First-principles data

a lone Mg adatom on F/Si(111) with every first-layer Si atom bearing one F was studied in r²SCAN+rVV10 (remark: this method missed its lab check on metal adatoms; an idealized termination), where its adatom adsorption energy, E_ads = E(slab+atom) − E(slab) − E(atom) equals -0.949 eV.
Within ωB97M-V//r²SCAN+rVV10, iPrOH adsorbed on bare monoclinic HfO2(001) (coverage 0.95 per nm², reacted: split into C3H7O (on Hf) and H (on O), 1 O-H bond opened) (remark: the surface is metastable, as it has a lower form; other products may be lower) is found to have an energy change on reactive adsorption of the gas-phase molecule (negative if exothermic) of -3.02 eV.
An O atom (bonded to 1 In and 2 Ga; 3.79 Å from the defect) at an O vacancy holding one H (charge -1; as H on metal; the missing O was bonded to 1 In and 3 Ga; nearest metals Ga at 1.8 Å, Ga at 2.0 Å, In at 2.5 Å, Ga at 2.5 Å and Ga at 3.1 Å) in amorphous In-Ga-Zn oxide (In:Ga:Zn = 1:4:1) was studied in r2SCAN (remark: not checked against measurements; a learned potential made the glass; metals trap two of the electrons, and in HSE06 such forms are almost never as stable as charge +1; without the cell's charged background, about 0.2 eV higher per unit of positive charge; with the core hole its sign may differ), where its initial-state contribution to the O 1s binding energy shift from the average over O atoms in the defect-free film equals -0.41 eV and its ΔEB(O 1s, initial state) with respect to the same site in the defect-free cell equals 0.21 eV.
Gallium-site technetium in GaP (in its lowest form at each charge) was studied in DD-r²SCAN (remark: not checked against measurements), where its min eig(Pij), elastic dipole tensor, q = -1, EF − E_VBM = 0 (positive for expansion) equals -2.8 eV, its intermediate principal value of the force dipole tensor (elastic dipole, positive for dilation of the crystal) in the -1 charge state, EF at the valence band top equals -2.8 eV and its highest principal component of the elastic dipole tensor, P_max (charge state -1, Fermi level at the valence band maximum, positive for expansion of the host) equals 2.0 eV.
initially bare RuAl(110), after adsorbing 8.0 N per nm² (1.00 nm² cell) was studied in r²SCAN+rVV10 (remark: a rebuilt layer, which a real surface needn't reach; from a provisional projection; r2SCAN+rVV10's magnetism here may be an artefact), where its mean ICOHP in the starting surface of the ruthenium–aluminum back bonds that remain intact, surface Ru subsequently bonded to 1 added N equals -1.82 eV and its ⟨ICOHP⟩ of intact Ru–Al backbonds, after modification, surface Ru with 1 added N equals -1.56 eV.
Within r2SCAN, Zn at the Σ9 (114)[1-10] symmetric tilt grain boundary in fcc Cu (substituting for Cu 0.6 Å from the boundary plane, one solute atom per 1.08 nm²) (remark: this method missed its lab check) is found to have a segregation energy relative to a substitutional site in bulk Cu (negative = favorable segregation) of 0.00 eV.
Within optB86b-vdW on r²SCAN geometries, Na migration by the interstitial mechanism in V2AlC (P63/mmc) (remark: not checked against measurements) is found to have an activation energy for migration within the (001) plane of 0.14 eV, an Em (3D), upper bound of 5.72 eV and a formation energy of the highest transition state for Na migration, referenced to bulk Na of 6.23 eV.
Within HSE06, a regular Si atom (as a self-trapping site) near the interface of HfO2/SiO2 on Si(110) (0.9 Å into the amorphous SiO2 from interface 2, the first interface of SiO2 with HfO2, at a site bonded to 4 O) (remark: one site in one model; shallow levels aren't counted) is found to have a charge state of lowest formation energy over the whole Si band gap of 0.00 e.
Within transition-state theory on r²SCAN+rVV10, the reaction O-H* + Ge2H6 → O-GeH3* + GeH4 (first ligand exchange; GeH3 = germyl) on α-cristobalite SiO2(101) with 4.9 single silanols per nm² (1.63 nm² cell) (remark: this method missed its lab check on barriers) is found to have a log10(kf/s⁻¹) at 300 °C starting from the adsorbed pre-reaction complex of -5.1 and a log10(kf/s⁻¹) at 400 °C starting from the adsorbed pre-reaction complex of -2.7.
Within HSE06, the Si_Ga–N_i complex in gallium(III) nitride (charge +1, spin 1/2, about Cs symmetry, nucleus: N with 4 Ga at 1.92 to 1.95 Å, 2.85 Å from the atom with the most spin, mean of 2 alike) is found to have a principal component of A(¹⁴N) with the smallest absolute value of 3.16 MHz, a ¹⁴N HFC principal value Aii (second largest in magnitude) of 3.19 MHz, a principal ¹⁴N hyperfine coupling constant of largest magnitude of 6.86 MHz and a core polarisation term of the ¹⁴N isotropic HFCC of -1.04 MHz.
the bilayer of one GaSe-type AlSe layer on one polar α-In2Se3-type Ga2Se3 layer (1×1 on 1×1 cells, the polar layer strained to fit, as the polar layer's dipole switches from away from GaSe-type AlSe to toward it) was studied in rev-vdW-DF2 (remark: not checked against measurements; sensitive to the choice of valence shells), where its energy change per unit area equals 0.92 meV/Å^2.
An O atom (bonded to 1 In, 1 Ga and 1 Zn; 2.49 Å from the defect) at interstitial H (charge -1; as a hydroxyl; nearest metals Ga at 2.4 Å, In at 2.5 Å, Ga at 2.7 Å, Zn at 2.7 Å and In at 2.7 Å) in amorphous multicomponent oxide with In, Ga and Zn cations in a mole ratio of 2:1:1 was studied in HSE06 on r²SCAN geometries (remark: such values missed their lab check; a learned potential made the glass; metals trap two of the electrons, and in HSE06 such forms are almost never as stable as charge +1; includes a lasting rearrangement of the glass), where its ¹⁷O quadrupole coupling constant (C_Q) equals 5.48 MHz.